Task: estimate the PBEsol result for Gd3GaO (Pm-3m) (remark: doubtful: the average over energy may be far from the value at the Fermi level itself, and can even change the other way).
Answer: density of states within about 0.4 eV of the Fermi level 1.461 states/eV per atom

Task: estimate the HSE12s result for a germanium atom occupying an oxygen lattice site (GeO) (site 3 of 9) in Ba2Ru7O18 (P-1, #2) (1 out of 18) (remark: doubtful: the average over energy may be far from the value at the Fermi level itself, and can even change the other way).
Answer: density of states within about 0.4 eV of the Fermi level 0.218 states/eV per atom

Task: estimate the r2SCAN result for HfTa2Rh3Zn6 (Cmm2).
Answer: density of states within about 0.4 eV of the Fermi level 0.450 states/eV per atom, shear modulus (Hill average) 62.72 GPa, Young's modulus (Hill average) 165.2 GPa, energy of mixing from TaRhZn2 and HfRhZn2 in the P4mm structure 7.590 meV/atom, Poisson's ratio (Hill average) 0.317 and longitudinal speed of sound in a polycrystal 4.527 km/s

Task: estimate the rSCAN result for Sc9ZrAl2 (P4/mmm, #123).
Answer: density of states within about 0.4 eV of the Fermi level 1.250 states/eV per atom